NaLiTe (F-43m) by r2SCAN => energy of mixing from Li2Te and Na2Te in the Fm-3m structure 45.73 meV/atom